Computed values

Ni7CuSi16 [Fm-3m], (311) surface, no spin / r²SCAN / surface energy 1.30 J/m²